Calculated properties

RbSbO2 (C2/c, no. 15) / PBEsol / mean distance from the Rb site to its 6 nearest neighbours: 2.981 Å